| Compound | Space group | System | Method | Remark | Formation energy [eV] |
|---|---|---|---|---|---|
| BiSbSeTe₂ | P1 | neutral Seᵢ defect, relative to the pure elements, supercell of 30 atoms | PET-OMAD-S+D3(BJ) (machine-learned potential) | - | 1.5 |
| cuprite-type Ag2O | Pn-3m | neutral O vacancy, 48-atom cell, Ag-rich | optB88-vdW | doubtful: it includes the strain energy of another functional's geometry | -0.8 |
| Hg₃CdTe₄ | Pmm2 | neutral Teᵢ defect, relative to the pure elements, supercell of 32 atoms | r²SCAN+rVV10+SOC | doubtful: it includes the strain energy of another functional's geometry | 1.3 |
| w-BN | P63mc | neutral B vacancy, 48-atom cell, N-rich | PET-OMat-S (machine-learned potential) | - | 5.6 |
| Sn₂S₃Se | Cm | neutral S_Se defect (site 2 of 2), relative to the pure elements, supercell of 24 atoms | r²SCAN+D3(BJ) | - | -0.2 |
| Cd2SSe | P3m1 | neutral Cu interstitial, 36-atom cell, from the pure elements | revPBE | doubtful: it includes the strain energy of another functional's geometry | 2.3 |
| EuGe2-type CaSi2 | P-3m1 | neutral C interstitial, 27-atom cell, Ca-rich | AM05 | doubtful: it includes the strain energy of another functional's geometry | 1.9 |
| GaInSc₂O₆ | R3 | neutral Cuᵢ defect, relative to the pure elements, supercell of 40 atoms | MACE-MPA-0+D3(BJ) (machine-learned potential) | - | 2.9 |
| SnGeO₄ | P-3m1 | neutral Hᵢ defect, relative to the pure elements, supercell of 24 atoms | SevenNet-0 (machine-learned potential) | doubtful: it includes the strain energy of another functional's geometry | -0.7 |
| Al₅CuMoW | P4/mmm | neutral Cu_W defect, relative to the pure elements, supercell of 32 atoms | DFT-PBE | doubtful: it includes the strain energy of another functional's geometry | 0.6 |
| Mg₂Zr₃Sr₃ | P-4m2 | neutral V_Sr defect (14-fold site), relative to the pure elements, supercell of 32 atoms | DFT-PBE | - | 0.4 |
| Zr₂SSe₃ | Cm | neutral Se_S defect, relative to the pure elements, supercell of 36 atoms | rev-vdW-DF2 | - | 0.5 |